third transition state in the aqueous cleavage of the Ge-O bond of Ge(OH)F2-OSiH3 (a cluster model of SiGe's oxide) by F⁻, 3 further explicit waters, etchant at 1 mol/L, associative path; at this point: Ge-F forms and H transfer | B3LYP-D4/C-PCM | Ge-O distance (bond to the leaving group) 1.837 Å | magnitude of the imaginary frequency 180 cm-1 | Ge-F distance (forming bond) 2.222 Å | angle between the forming bond and the bond to the leaving group 179 degrees